Simulation summary

crystal; space group; functional; result
CdWN2; P6_3/mmc; r2SCAN; "free path beyond which half of the heat is carried at 300 K by the Boltzmann equation in r2SCAN 24.5 nm; share of the heat-carrying phonons' scattering that is by four-phonon collisions at 300 K by the Boltzmann equation in r2SCAN 10.7 %; share of the lattice thermal conductivity in r2SCAN at 300 K that is left in grains of 50 nm 65.2 %"
Y3GaSe2; Immm; r2SCAN; "free path beyond which half of the heat is carried at 300 K by the Boltzmann equation in r2SCAN 42.9 nm; share of the heat-carrying phonons' scattering that is by four-phonon collisions at 300 K by the Boltzmann equation in r2SCAN 13.5 %"
gadolinium disilicate; Pnma; r2SCAN; "free path beyond which half of the heat is carried at 300 K by the Boltzmann equation in r2SCAN 58.3 nm; share of the heat-carrying phonons' scattering that is by four-phonon collisions at 300 K by the Boltzmann equation in r2SCAN 4.1 %"
LiInCr4S8; F-43m; r2SCAN; "free path beyond which half of the heat is carried at 300 K by the Boltzmann equation in r2SCAN 151.4 nm; share of the heat-carrying phonons' scattering that is by four-phonon collisions at 300 K by the Boltzmann equation in r2SCAN 4.1 %; rise in the lattice thermal conductivity in r2SCAN at 300 K with one isotope of each element 1.1 %"
Cu6ZnFe2Si3S12; I-4; r2SCAN; "free path beyond which half of the heat is carried at 300 K by the Boltzmann equation in r2SCAN 157.0 nm; share of the heat-carrying phonons' scattering that is by four-phonon collisions at 300 K by the Boltzmann equation in r2SCAN 11.4 %"
ordered Sc1.5In0.5N; P6_3/mmc; r2SCAN; "free path beyond which half of the heat is carried at 300 K by the Boltzmann equation in r2SCAN 27.9 nm; share of the heat-carrying phonons' scattering that is by four-phonon collisions at 300 K by the Boltzmann equation in r2SCAN 5.9 %"
CuIn2AsS2; I-4m2; r2SCAN+rVV10; "free path beyond which half of the heat is carried at 300 K by the Boltzmann equation in r2SCAN 106.3 nm; share of the heat-carrying phonons' scattering that is by four-phonon collisions at 300 K by the Boltzmann equation in r2SCAN 20.7 %; rise in the lattice thermal conductivity in r2SCAN with dispersion forces at 300 K with one isotope of each element 0.22 %"
BaGd2O4; Pnma; r2SCAN; "free path beyond which half of the heat is carried at 300 K by the Boltzmann equation in r2SCAN 27.2 nm; share of the heat-carrying phonons' scattering that is by four-phonon collisions at 300 K by the Boltzmann equation in r2SCAN 6.2 %"
In5As3Se3; Pmm2; r2SCAN+rVV10; "free path beyond which half of the heat is carried at 300 K by the Boltzmann equation in r2SCAN 36.7 nm; mean lattice thermal conductivity with one isotope of each element at 300 K by the Boltzmann equation in r2SCAN 3.28 W/(m K); share of the heat-carrying phonons' scattering that is by four-phonon collisions at 300 K by the Boltzmann equation in r2SCAN 33.0 %; rise in the lattice thermal conductivity in r2SCAN with dispersion forces at 300 K with one isotope of each element 0.83 %"
LuBiO2; R-3m; r2SCAN; "free path beyond which half of the heat is carried at 300 K by the Boltzmann equation in r2SCAN 15.9 nm; share of the heat-carrying phonons' scattering that is by four-phonon collisions at 300 K by the Boltzmann equation in r2SCAN 12.4 %"
Sn8Te7Se; R3m; r2SCAN+rVV10; "free path beyond which half of the heat is carried at 300 K by the Boltzmann equation in r2SCAN 5.3 nm; share of the heat-carrying phonons' scattering that is by four-phonon collisions at 300 K by the Boltzmann equation in r2SCAN 20.6 %"
Cd2OTe; I-42d; r2SCAN+rVV10; "free path beyond which half of the heat is carried at 300 K by the Boltzmann equation in r2SCAN 31.9 nm; share of the heat-carrying phonons' scattering that is by four-phonon collisions at 300 K by the Boltzmann equation in r2SCAN 19.0 %"
NiSc7Br12; R-3; r2SCAN; "free path beyond which half of the heat is carried at 300 K by the Boltzmann equation in r2SCAN 24.4 nm; share of the heat-carrying phonons' scattering that is by four-phonon collisions at 300 K by the Boltzmann equation in r2SCAN 6.5 %"
PrInTe2; R-3m; r2SCAN+rVV10; "free path beyond which half of the heat is carried at 300 K by the Boltzmann equation in r2SCAN 12.2 nm; share of the heat-carrying phonons' scattering that is by four-phonon collisions at 300 K by the Boltzmann equation in r2SCAN 19.0 %"
ZrTiInN; P-3m1; r2SCAN; "free path beyond which half of the heat is carried at 300 K by the Boltzmann equation in r2SCAN 38.1 nm; share of the heat-carrying phonons' scattering that is by four-phonon collisions at 300 K by the Boltzmann equation in r2SCAN 7.1 %"
WOI2Br; C2/m; r2SCAN+rVV10; "free path beyond which half of the heat is carried at 300 K by the Boltzmann equation in r2SCAN 12.5 nm; share of the heat-carrying phonons' scattering that is by four-phonon collisions at 300 K by the Boltzmann equation in r2SCAN 13.7 %"